[VASP (PBE)] F/Ge(111) at +0.7% strain: grafting energy = -0.229 eV per site
[DFT (PBEsol)] −2.3%-strained Si(111) with a mixed 2:1 H/I termination: grafting energy = -0.271 eV per site
[VASP (PBE)] ⅔ F + ⅓ OH on Si(111) at −1% strain: grafting energy = -0.739 eV per site, ionisation potential = 5.69 eV
[DFT (PBEsol)] ⅓ F + ⅓ NH2 + ⅓ OLi on diamond (111): grafting energy = 0.952 eV per site
[VASP (PBE)] 3C-SiC(111) Si face with a mixed CN/Sb (2:1) termination at a strain of −2.5%: grafting energy = 0.617 eV per site, ionisation potential = 8.80 eV, electron affinity = 7.64 eV
[DFT (PBEsol)] ⅓ F + ⅓ H + ⅓ NC on diamond (111): grafting energy = 0.747 eV per site
[VASP (PBE)] −1% strained Si(111) with a mixed 2:1 Cl/CN termination: grafting energy = -0.383 eV per site, ionisation potential = 6.80 eV, electron affinity = 6.32 eV
[VASP (PBE)] 3C-SiC(111) Si face with a mixed CN/Br (2:1) termination at a strain of −3%: grafting energy = 0.397 eV per site, ionisation potential = 8.93 eV, electron affinity = 7.82 eV